the reaction SiClI2* → SiI2* + Cl* on Si/Ti-terminated C54-TiSi2(131) (axes a < b < c)
functional: optB88-vdW//rev-vdW-DF2
remark: not checked against measurements
ΔrE for separately adsorbed species: -0.44 eV

α-cristobalite SiO2(101) with 4.9 ≡Si-OH per nm² (one OH per surface Si bearing it), etch step (*NH)3SiF + H(g) → (*NH)2SiF• + *NH2 (H• breaking the Si-N back bond, from the N side; NH in place of three of the site's O neighbours), simulation cell with a 1.63 nm² cross-section parallel to the surface
functional: r²SCAN+rVV10
remark: the saddle covers only part of the step
nitrogen-hydrogen distance in the transition-state geometry, for the bond that forms: 1.04 Å
interatomic Si-N distance in the activated complex (bond cleaved by the reaction): 1.89 Å
lower bound on the imaginary frequency of the transition state: 167 cm^-1

low-density a-InGaZnO4 (ρ = 5.53 g/cm³), In atom (bonded to 5 O; 3.97 Å from the defect) at an O vacancy holding one H (charge -1; as H on metal; the missing O was bonded to 1 In and 2 Zn; nearest metals Zn at 1.2 Å, In at 1.9 Å, Zn at 2.1 Å, Ga at 3.1 Å and Zn at 3.7 Å)
functional: r²SCAN
remark: not checked against measurements; a learned potential made the glass; metals trap two of the electrons, and in HSE06 such forms are almost never as stable as charge +1; includes a lasting rearrangement of the glass; without the cell's charged background, about 0.2 eV higher per unit of positive charge; with the core hole its sign may differ
initial-state In 1s core-level binding energy shift relative to the In average in the defect-free film: -0.41 eV
ΔEB(In 1s, initial state) with respect to the same site in the defect-free cell: -0.15 eV

monoclinic HfO2 [P21/c], substitutional technetium on the hafnium site, net magnetization 3 μB (q = 0), 2 μB (q = -1)
functional: DD-r²SCAN
remark: from an extrapolated curve; such barriers missed their lab check, and real ones can be far lower
classical electron capture barrier at charge 0 from the configuration coordinate diagram: 0.49 eV

amorphous In-Ga-Zn-O (In:Ga:Zn = 1:1:2), O atom (bonded to 2 In, 1 Ga and 1 Zn; 3.99 Å from the defect) at interstitial H (charge +1; as a hydroxyl; nearest metals Zn at 2.5 Å, Zn at 2.6 Å, Zn at 2.6 Å, Zn at 2.9 Å and Zn at 3.0 Å)
functional: r²SCAN
remark: not checked against measurements; a learned potential made the glass; includes a lasting rearrangement of the glass; without the cell's charged background, about 0.2 eV higher per unit of positive charge; with the core hole its sign may differ
initial-state O 1s core-level binding energy shift relative to the O average in the defect-free film: -0.03 eV
ΔEB(O 1s, initial state) with respect to the same site in the defect-free cell: 0.09 eV

hydroxyl-covered (0001) plane of α-phase Al2O3 with 15.3 × 10¹⁴ bridging OH groups per cm², ordered monolayer of the silanetriol C12H12O3Si (O-H* + R-Si(OH)3 → O-Si(OH)2R* + H2O, R = biphenyl-4-yl), surface density 5.11 molecules per nm², 2 in each cell
functional: rev-vdW-DF2
remark: this kind of calculation missed its lab check; such changes were mostly too negative; the silanes aren't cross-linked
vacuum level shift ΔE_vac on coating, excluding band bending: 1.01 eV

bare Ru(0001), surface Ru atom (bonded to 9 Ru, and to N of the adsorbate; 0.1 Å above the adsorbate-free surface's top heavy atom; one of 2 alike) beside the adsorbed product of the step SiMe3(NMe2) → SiMe3* + NMe2*, coverage 0.99 per nm²
functional: RPBE ΔSCF on r²SCAN+rVV10 geometries
remark: its lab check passed, but had no case like this; the product may have lower forms
EB(Ru 3d5/2) (EF = 0, calibrated to one experimental line): 279.81 eV
Ru 3d5/2 CLS relative to the substrate component: -0.19 eV

chlorine incorporated in place of oxygen in an amorphous oxide of In, Ga and Zn in the atomic ratio 2:1:1, mean over sites, Fermi level at the conduction band minimum, against ½Cl2 and ½O2
functional: HISS
remark: a learned potential made the glass; not checked against measurements; some of its traps are shallow in r2SCAN, and may ionise in a larger cell
defect formation energy E^f[X^q] for q = -1: 2.81 eV

Si-I, pair made of tellurium on a lattice site and boron on a lattice site, charge +1, C3v symmetry, local vibrational mode: the only one, 2-fold degenerate
functional: HSE06 at r²SCAN's lattice
harmonic wavenumber for a supercell of 64 lattice sites with single-k-point sampling: 655 cm^-1

HCOOH* dissociation to CHOH* and O* on the PhEt-covered Mo(110) surface (1.7 PhEt/nm²), 1.75 nm² cell, PhEt: ethylbenzene
functional: rev-vdW-DF2
remark: this method missed its lab check on clean surfaces' barriers; the search may have missed a lower arrangement of the layer; any barrier to entering the layer is left out
Ea,app (from the gas-phase reactant): -1.18 eV

bare (111)-oriented rhodium surface, C atom (bonded to 3 H and Al, and to Rh of the surface) of intact adsorbed AlMe2(OiPr), adsorption density 1.01 nm⁻²
functional: RPBE ΔSCF on r²SCAN+rVV10 geometries
remark: not checked against measurements; partly dissociated, with a bond stretched by over 18%; at best metastable, as a reacted form is lower
C 1s binding energy plus adsorbate-free surface work function, minus the 1s binding energy of C bonded to 3 H and Al in gaseous dimethylaluminium isopropoxide: -0.97 eV